EuGe2-type CaSi2 (space group P-3m1) by PET-OMAD-S (machine-learned potential) => arithmetic mean of the Voigt and Reuss shear moduli 26.81 GPa, aggregate Young's modulus Y (VRH) 69.61 GPa, elastic constant C11 121.7 GPa, elastic constant C12 59.27 GPa, elastic constant C13 39.45 GPa, elastic constant C33 54.63 GPa
Sc2HfAu2 (space group P-3m1, no. 164) by PET-MAD-S 1.6 (machine-learned potential) => arithmetic mean of the Voigt and Reuss shear moduli 29.65 GPa, aggregate Young's modulus Y (VRH) 81.47 GPa, elastic constant C11 148.6 GPa, elastic constant C12 101.8 GPa, elastic constant C13 80.32 GPa, elastic constant C33 146.8 GPa
CdHg4Se5 (space group I-4) by Stillinger-Weber (force field) => arithmetic mean of the Voigt and Reuss shear moduli 20.95 GPa, aggregate Young's modulus Y (VRH) 55.41 GPa, elastic constant C11 76.51 GPa, elastic constant C12 38.11 GPa, elastic constant C13 41.33 GPa, elastic constant C33 73.31 GPa
ScInN2 (space group P4/nmm, no. 129) by MACE-MPA-0+D3(BJ) (machine-learned potential) => arithmetic mean of the Voigt and Reuss shear moduli 111.5 GPa, aggregate Young's modulus Y (VRH) 277.4 GPa, elastic constant C11 349.9 GPa, elastic constant C12 81.57 GPa, elastic constant C13 117.0 GPa, elastic constant C33 297.0 GPa
SnCuGe (space group F-43m) by PBEsol => arithmetic mean of the Voigt and Reuss shear moduli 6.22 GPa, aggregate Young's modulus Y (VRH) 18.20 GPa, elastic constant C11 119.0 GPa, elastic constant C12 65.83 GPa, elastic constant C44 0.80 GPa, polarization-averaged intraband plasma energy 8.862 eV
CdHgZn5S7 (space group R3m, no. 160) by MACE-MPA-0+D3(BJ) (machine-learned potential) => arithmetic mean of the Voigt and Reuss shear moduli 24.01 GPa, aggregate Young's modulus Y (VRH) 64.75 GPa, elastic constant C11 109.3 GPa, elastic constant C12 51.31 GPa, elastic constant C13 47.04 GPa, elastic constant C33 132.4 GPa
NaSnH (space group P21/m) by PBEsol => arithmetic mean of the Voigt and Reuss shear moduli 12.70 GPa, aggregate Young's modulus Y (VRH) 31.64 GPa, isotropic Poisson ratio (VRH) 0.245, longitudinal wave velocity of the polycrystalline aggregate 3.156 km s⁻¹, polycrystalline transverse sound velocity 1.833 km s⁻¹, elastic-constant Debye temperature T_D 219.9 K
Hg5S4Te (space group R3m, no. 160) by PBEsol => arithmetic mean of the Voigt and Reuss shear moduli 14.34 GPa, aggregate Young's modulus Y (VRH) 39.55 GPa, elastic constant C11 75.55 GPa, elastic constant C12 47.86 GPa, elastic constant C13 39.00 GPa, elastic constant C33 87.63 GPa
YAg2GaS4 (space group I-4) by PBEsol => arithmetic mean of the Voigt and Reuss shear moduli 10.74 GPa, aggregate Young's modulus Y (VRH) 30.53 GPa, elastic constant C11 70.25 GPa, elastic constant C12 57.87 GPa, elastic constant C13 61.13 GPa
Cu2HgPbSSe3 (space group Cm, no. 8) by PET-MAD-S 1.6 (machine-learned potential) => arithmetic mean of the Voigt and Reuss shear moduli 16.36 GPa, aggregate Young's modulus Y (VRH) 44.79 GPa, isotropic Poisson ratio (VRH) 0.368, longitudinal wave velocity of the polycrystalline aggregate 3.410 km s⁻¹, polycrystalline transverse sound velocity 1.557 km s⁻¹, elastic-constant Debye temperature T_D 179.3 K
Al4BSb5 (space group R3m, no. 160) by PET-MAD-S 1.6 (machine-learned potential) => arithmetic mean of the Voigt and Reuss shear moduli 32.13 GPa, aggregate Young's modulus Y (VRH) 80.76 GPa, elastic constant C11 97.46 GPa, elastic constant C12 32.84 GPa, elastic constant C13 28.74 GPa, elastic constant C33 123.9 GPa
Ca2AgZn3 (space group R-3m, no. 166) by MACE-MPA-0 (machine-learned potential) => arithmetic mean of the Voigt and Reuss shear moduli 22.11 GPa, aggregate Young's modulus Y (VRH) 57.10 GPa, elastic constant C11 74.00 GPa, elastic constant C12 29.66 GPa, elastic constant C13 31.12 GPa, elastic constant C33 79.18 GPa
Ca2CdO3 (space group P-3m1) by PET-OMAD-S (machine-learned potential) => arithmetic mean of the Voigt and Reuss shear moduli 61.96 GPa, aggregate Young's modulus Y (VRH) 158.3 GPa, elastic constant C11 211.1 GPa, elastic constant C12 78.32 GPa, elastic constant C13 73.56 GPa, elastic constant C33 194.9 GPa
In2SSe2 (space group Imm2, no. 44) by PBEsol => arithmetic mean of the Voigt and Reuss shear moduli 13.38 GPa, aggregate Young's modulus Y (VRH) 33.89 GPa, isotropic Poisson ratio (VRH) 0.266, longitudinal wave velocity of the polycrystalline aggregate 2.881 km s⁻¹, polycrystalline transverse sound velocity 1.626 km s⁻¹
Pd3In (space group Pmmn, no. 59) by PET-MAD-S 1.6 (machine-learned potential) => arithmetic mean of the Voigt and Reuss shear moduli 31.85 GPa, aggregate Young's modulus Y (VRH) 88.79 GPa, isotropic Poisson ratio (VRH) 0.394, longitudinal wave velocity of the polycrystalline aggregate 4.022 km s⁻¹, polycrystalline transverse sound velocity 1.684 km s⁻¹, elastic-constant Debye temperature T_D 224.8 K
Na3TaO4 (space group C2/m) by SevenNet-l3i5 (machine-learned potential) => arithmetic mean of the Voigt and Reuss shear moduli 49.83 GPa, aggregate Young's modulus Y (VRH) 123.5 GPa, highest phonon frequency at q = 0 for the cell used in the calculation 700.8 cm^-1, isotropic Poisson ratio (VRH) 0.239, longitudinal wave velocity of the polycrystalline aggregate 5.215 km s⁻¹, polycrystalline transverse sound velocity 3.055 km s⁻¹
CuHg2InSe4 (space group Cm, no. 8) by r²SCAN => arithmetic mean of the Voigt and Reuss shear moduli 17.09 GPa, aggregate Young's modulus Y (VRH) 46.19 GPa, isotropic Poisson ratio (VRH) 0.351, longitudinal wave velocity of the polycrystalline aggregate 3.286 km s⁻¹, polycrystalline transverse sound velocity 1.574 km s⁻¹, elastic-constant Debye temperature T_D 175.8 K
BaSrCu2P2 (space group P-3m1) by HSE06 => arithmetic mean of the Voigt and Reuss shear moduli 46.10 GPa, aggregate Young's modulus Y (VRH) 111.5 GPa, elastic constant C11 141.6 GPa, elastic constant C12 31.40 GPa, elastic constant C13 32.41 GPa, elastic constant C33 105.2 GPa
BeHg3Te4 (space group P-4m2) by N12 => arithmetic mean of the Voigt and Reuss shear moduli 17.19 GPa, aggregate Young's modulus Y (VRH) 45.31 GPa, elastic constant C11 66.07 GPa, elastic constant C12 22.24 GPa, elastic constant C13 34.39 GPa, elastic constant C33 58.66 GPa
ZrTi2SSe5 (space group P3m1, no. 156) by HSE06+D3(BJ) => arithmetic mean of the Voigt and Reuss shear moduli 35.27 GPa, aggregate Young's modulus Y (VRH) 84.04 GPa, elastic constant C11 132.0 GPa, elastic constant C12 25.20 GPa, elastic constant C13 13.86 GPa, elastic constant C33 64.97 GPa
Sr2Ca2Mg2AsP3 (space group Cm) by PET-OMat-S+D3(BJ) (machine-learned potential) => arithmetic mean of the Voigt and Reuss shear moduli 33.56 GPa, aggregate Young's modulus Y (VRH) 81.53 GPa, highest phonon frequency at q = 0 for the cell used in the calculation 350.1 cm^-1, ΔH_mix relative to SrCaMgP2 (Cmc21) and SrCaMgAs2 (Cmc21) 1.256 meV atom⁻¹, isotropic Poisson ratio (VRH) 0.215, longitudinal wave velocity of the polycrystalline aggregate 5.346 km s⁻¹
Sn2Ge2SSe3 (space group R3m, no. 160) by MACE-MPA-0 (machine-learned potential) => arithmetic mean of the Voigt and Reuss shear moduli 10.40 GPa, aggregate Young's modulus Y (VRH) 26.64 GPa, elastic constant C11 67.29 GPa, elastic constant C12 22.42 GPa, elastic constant C13 19.73 GPa, elastic constant C33 12.88 GPa
Rh3NiGa2 (space group Cmmm, no. 65) by SevenNet-l3i5 (machine-learned potential) => arithmetic mean of the Voigt and Reuss shear moduli 46.51 GPa, aggregate Young's modulus Y (VRH) 129.6 GPa, isotropic Poisson ratio (VRH) 0.393, longitudinal wave velocity of the polycrystalline aggregate 5.038 km s⁻¹, polycrystalline transverse sound velocity 2.118 km s⁻¹, elastic-constant Debye temperature T_D 299.3 K
Al4AsSb3 (space group I-42m, no. 121) by PET-OMAD-S (machine-learned potential) => arithmetic mean of the Voigt and Reuss shear moduli 30.65 GPa, aggregate Young's modulus Y (VRH) 77.43 GPa, elastic constant C11 83.08 GPa, elastic constant C12 40.51 GPa, elastic constant C13 40.54 GPa, elastic constant C33 81.17 GPa
BaYPt2 (space group Amm2, no. 38) by PET-MAD-S 1.6 (machine-learned potential) => arithmetic mean of the Voigt and Reuss shear moduli 19.83 GPa, aggregate Young's modulus Y (VRH) 50.67 GPa, isotropic Poisson ratio (VRH) 0.277, longitudinal wave velocity of the polycrystalline aggregate 2.579 km s⁻¹, polycrystalline transverse sound velocity 1.432 km s⁻¹, elastic-constant Debye temperature T_D 159.3 K
BaSrF4 (space group P4/mmm, no. 123), 1 + 1 superlattice by PBEsol => arithmetic mean of the Voigt and Reuss shear moduli 29.58 GPa, aggregate Young's modulus Y (VRH) 77.41 GPa, isotropic Poisson ratio (VRH) 0.309, longitudinal wave velocity of the polycrystalline aggregate 4.747 km s⁻¹, polycrystalline transverse sound velocity 2.498 km s⁻¹, elastic-constant Debye temperature T_D 319.9 K
GaAl2BAs4 (space group Pmm2) by GFN1-xTB (tight binding) => arithmetic mean of the Voigt and Reuss shear moduli 36.28 GPa, aggregate Young's modulus Y (VRH) 93.99 GPa, isotropic Poisson ratio (VRH) 0.295, Vickers hardness predicted by an empirical model 5.479 GPa, longitudinal wave velocity of the polycrystalline aggregate 5.232 km s⁻¹, polycrystalline transverse sound velocity 2.820 km s⁻¹
CrMoSi4C6 (space group P3m1, no. 156) by MACE-MPA-0 (machine-learned potential) => arithmetic mean of the Voigt and Reuss shear moduli 93.52 GPa, aggregate Young's modulus Y (VRH) 235.9 GPa, elastic constant C11 315.1 GPa, elastic constant C12 86.02 GPa, elastic constant C13 90.10 GPa, elastic constant C33 320.9 GPa
GaB2N2P (space group I-4m2, no. 119) by PET-OMat-S (machine-learned potential) => arithmetic mean of the Voigt and Reuss shear moduli 151.5 GPa, aggregate Young's modulus Y (VRH) 360.0 GPa, elastic constant C11 404.0 GPa, elastic constant C12 36.45 GPa, elastic constant C13 116.0 GPa, elastic constant C33 390.2 GPa
SrSn3Se4 (space group Cmmm, no. 65) by PET-OMat-S (machine-learned potential) => arithmetic mean of the Voigt and Reuss shear moduli 23.10 GPa, aggregate Young's modulus Y (VRH) 59.09 GPa, isotropic Poisson ratio (VRH) 0.279, longitudinal wave velocity of the polycrystalline aggregate 3.723 km s⁻¹, polycrystalline transverse sound velocity 2.062 km s⁻¹, elastic-constant Debye temperature T_D 222.5 K
Ni2Cu2Ge (space group P-3m1) by SevenNet-0 (machine-learned potential) => arithmetic mean of the Voigt and Reuss shear moduli 33.44 GPa, aggregate Young's modulus Y (VRH) 92.75 GPa, elastic constant C11 204.5 GPa, elastic constant C12 145.9 GPa, elastic constant C13 77.58 GPa, elastic constant C33 222.2 GPa
Sn6S2Se3Te (space group C2/m, no. 12) by PET-OMat-S (machine-learned potential) => arithmetic mean of the Voigt and Reuss shear moduli 18.72 GPa, aggregate Young's modulus Y (VRH) 46.98 GPa, isotropic Poisson ratio (VRH) 0.255, longitudinal wave velocity of the polycrystalline aggregate 3.182 km s⁻¹, polycrystalline transverse sound velocity 1.825 km s⁻¹, elastic-constant Debye temperature T_D 198.6 K